Computed values

| Compound | System | Functional | Remark | Result |
|---|---|---|---|---|
| ZnO(0001) contacted by CaPb<sub>3</sub> | - | r2SCAN meta-GGA | - | interface energy -1.18 J/m^2 |
| Fd-3m Ge(100) on top of F-43m SiC(110) | - | r2SCAN+rVV10 with HSE06 band edges | - | VBM of Ge relative to SiC 1.68 eV; CBM of Ge relative to SiC 0.12 eV |
| Pm-3n Nb3Pt(111) on R-3m YOF(0001) | - | r2SCAN+rVV10 | - | shortest distance across the interface 2.19 Å; interface dipole 0.88 eV |
| I4<sub>1</sub>/a HfGeO<sub>4</sub>(001) on top of Pca2<sub>1</sub> HfO<sub>2</sub>(100) | - | r2SCAN+rVV10 with HSE06 band edges | - | VBM of HfGeO<sub>4</sub> relative to HfO<sub>2</sub> -0.50 eV; CBM of HfGeO<sub>4</sub> relative to HfO<sub>2</sub> -0.29 eV |
| largely disordered AlIr electrode on a-HfO<sub>2</sub>, with 4.5 interfacial O atoms per nm² | - | r2SCAN meta-GGA | a learned potential made the glass; this method failed its lab check | WF_eff 4.324 eV |
| amorphous La0.8Ba0.2O1.4 on SiGe | - | r2SCAN meta-GGA | a learned potential made the glass; this method failed its lab check | volumetric mass density of the gate dielectric 5.577 g cm⁻³; ion-clamped dielectric constant of the insulator 3.886 |
| InAlAs (68.75% In)–AlAsSb (37.5% Sb) heterointerface, coherently strained to (001)-oriented InP | - | HSE06+SOC | - | CBM of AlAs<sub>0.625</sub>Sb<sub>0.375</sub> relative to In<sub>0.6875</sub>Al<sub>0.3125</sub>As 0.565 eV; VBM of In<sub>0.6875</sub>Al<sub>0.3125</sub>As relative to AlAs<sub>0.625</sub>Sb<sub>0.375</sub> -0.046 eV; computed bandgap of In<sub>0.6875</sub>Al<sub>0.3125</sub>As 1.003 eV; computed bandgap of AlAs<sub>0.625</sub>Sb<sub>0.375</sub> 1.523 eV |
| substitutional P at the SiO<sub>2</sub>/Si(110) interface, Si site, abrupt interface model | 1.59×10¹⁴ per cm² | r2SCAN meta-GGA | a nearly equal site gives another shift; includes band bending; an idealized interface; this method failed its lab check | dopant-induced potential step at the SiO<sub>2</sub>/Si interface (positive when SiO<sub>2</sub> bands rise relative to Si) -0.52 eV |
| crystalline Au<sub>3</sub>Ir electrode on a-Al<sub>2</sub>O<sub>3</sub>, with 2 interfacial O atoms per nm² | - | r2SCAN meta-GGA | a learned potential made the glass; this method failed its lab check | WF_eff 6.008 eV |
| GaN/a-Al<sub>0.6</sub>Nd<sub>0.4</sub>O<sub>1.09</sub>N<sub>0.27</sub> interface | - | r2SCAN with hybrid band edges | a learned potential made the glass; this method failed a lab check: barrier for electrons; 4f levels left out | conduction band offset (Al<sub>0.6</sub>Nd<sub>0.4</sub>O<sub>1.09</sub>N<sub>0.27</sub> minus GaN) 1.69 eV |
| CaAg on Si(111) | - | r2SCAN meta-GGA | - | interface energy 0.18 J/m^2 |
| P4<sub>2</sub>/mnm CoF<sub>2</sub>(100) on top of Pnma SnSe(100) | - | r2SCAN+rVV10 with HSE06 band edges | - | VBM of CoF<sub>2</sub> relative to SnSe -3.32 eV; CBM of CoF<sub>2</sub> relative to SnSe 0.66 eV |
| Ge(111) contacted by LaPd<sub>3</sub> | - | r2SCAN with HSE06 band edges | this method failed its lab check | electron barrier height 0.60 eV; hole barrier height 0.05 eV |
| crystalline MoNbC<sub>2</sub> electrode on a-ZrO<sub>2</sub>, with 2 interfacial O atoms per nm² | - | r2SCAN meta-GGA | a learned potential made the glass; this method failed its lab check | WF_eff 3.832 eV |
| 1L-WTeSe/1L-WSi<sub>2</sub>N<sub>4</sub> | - | r2SCAN+rVV10 | - | adhesion energy 19.51 meV/Å²; interlayer spacing 3.408 Å; interface dipole 0.094 eV |
| R-3m KDyS2(10-11) on C2/m As2Te3(001) | - | r2SCAN+rVV10 | - | work of separation W<sub>sep</sub> 0.41 J/m^2; shortest distance across the interface 3.21 Å; interface dipole -1.08 eV |